We ran r²SCAN+rVV10 on Ce2CuBr8 (P1) and found that its net magnetization is 0.08 μ_B/atom.

We ran r²SCAN+rVV10 on C26H20FeN10O4S2 (P-1) and found that its shortest Fe–N distance is 2.04 angstrom.

We ran r2SCAN on InGeNbO6 (P42nm) and found that its mean Bader basin volume V_Bader of In is 11.3 Å^3, its mean Bader basin volume V_Bader of Ge is 6.1 Å^3, its mean Bader basin volume V_Bader of Nb is 9.0 Å^3 and its mean Bader basin volume V_Bader of O is 12.5 Å^3.

When SrScIr4 (F-43m) is calculated with r2SCAN, the unscreened Drude plasma energy is 3.43 eV, the lowest-energy plasmon is 19.62 eV, the quasi-static Q_LSPR (−ε1/ε2) at 633 nm is 0.28, the percentage of solar radiation absorbed by an opaque slab is 31 %, the T_vis of a 10 nm film is 11 % and the average interband ε₂ between 800 and 2500 nm is 59.

When MnCr3P6Te2O24 (P1) is calculated with r²SCAN+U, the electric field gradient Vzz at Mn is 8.34 ×10²¹ V/m², the quadrupole asymmetry parameter for manganese is 0.54, the abs(CQ) for Mn is 66.5 MHz and the highest Mn NQR frequency is 19.0 MHz.

When BiMn3(BO3)4 (C2) is calculated with r²SCAN+U, the effective hole mass along a direction tilted 4° from the c axis is 1.5 m_e, the hole eff. mass (b direction) is 9.2 m_e and the hole effective mass at 4 degrees from the direction perpendicular to the bc plane is 12 m_e.

When Ba3Ti20O40 (C2/m) is calculated with r²SCAN+U shifted to the HSE06 gap, the refractive index at 589 nm for light polarized along b is 0.51, the RI at 589 nm (vibration direction 57° from a) is 2.18 and the refractive index (589 nm, 14° from c) is 2.19.

When Suzuki-type Li6MgBr8 (Fm-3m) is calculated with r2SCAN, the 4p orbital population per Br atom (occupied states) is 5.7 and the VBM-referenced center of mass of the occupied Br 4p partial DOS is -1.29 eV.